Simulation summary

ZnBaSbP (#129) by r2SCAN+rVV10 -> bandwidth of hyperbolic dispersion 1.02 eV, CIE 1976 a,b chroma 13, CIE 1976 lightness (L*) 60, CIELAB a* 12, b* component in CIE L*a*b* color space -5, lowest plasma energy E_p over electric-field directions 1.21 eV
BaPt2P2S (Pmmn) by a learned potential, on a structure that the potential relaxed and DFT didn't -> V_MLIP (MLIP-relaxed geometry, not DFT-relaxed) 21.91 Å³/atom, MLIP formation energy (MLIP-relaxed structure, no DFT relaxation) -0.701 eV/atom, MLP-predicted formation energy with respect to competing phases for a structure relaxed by the MLP only, without DFT 510 meV per atom
SnO (tin monoxide) (#26) by optB86b-vdW -> formation enthalpy -1.34 eV/atom; vs experimental value: SnO (tetragonal, P4/nmm): formation enthalpy = -280.71 kJ/mol, or -1.4547 eV/atom (298 K)
SeBr₂Cl₂ (#121) by r2SCAN+rVV10 -> formation enthalpy -0.33 eV/atom
Sn₂Na₇I₁₁ (#12), gap: HSE06, wavelength: 589, thickness: 500 by r2SCAN with independent particles and HSE06's gap, at 589 nm -> n at 589 nm (for ħω < direct E_g) 2.56, birefringence at 589 nm (if below the direct band gap) 1.088
GaMg₂ (#189) by PBEsol, harmonic -> lowest non-acoustic phonon frequency at Γ using the PBEsol functional (negative values denote imaginary modes) 70 cm-1, ω_max(Γ) (PBEsol, no NAC) 256 cm-1, lowest phonon frequency at cell-doubling q-points (PBEsol, negative if imaginary) -41 cm-1, most negative phonon frequency (PBEsol, 0 if no imaginary modes) -41 cm-1, ω_max (PBEsol phonons) 275 cm-1
zinc-blende CdSe (F-43m) by r2SCAN+rVV10 -> formation enthalpy -0.73 eV/atom; vs experimental value: CdSe (P63mc): formation enthalpy = -32.6 kcal/mol (300 K)
Al₂ZnGeN₄ (#31), element: Ge by r2SCAN+rVV10, harmonic -> lowest Γ-point optical phonon frequency (r2SCAN, negative if imaginary) 140 cm-1, highest optical phonon frequency at the Gamma point calculated with r2SCAN without LO/TO splitting 797 cm-1, lowest cell-doubling phonon frequency (r2SCAN, negative if imaginary) 117 cm-1, most negative vibrational frequency with the r2SCAN meta-GGA (0 if all frequencies are real) 0 cm-1, r²SCAN maximum phonon frequency ω_max 873 cm-1, centre of gravity of the r²SCAN vibrational density of states 476 cm-1
RhPS (#31) by r²SCAN -> ρ_calc 5.90 g cm⁻³, energy relative to competing phases 39 meV per atom, atomization energy per atom 4.76 eV/atom; vs experimental value: RhPS (pyrite type): density = 6.14 g/cm³ (298 K, X-ray density)
Cd₃Ca₄ (#139) by GGA-PBEsol -> room-temperature resistivity 14.9 uOhm cm
YPS (#62) by r²SCAN -> mean atomic volume 20.0 Å³/atom
UTeO₅ (uranyl tellurite) (#74) by r2SCAN+rVV10 -> ρ_calc 6.55 g cm⁻³, energy relative to competing phases 141 meV per atom, atomization energy per atom 5.49 eV/atom; vs experimental value: UTeO5 (schmitterite): density = 6.88 g/cm³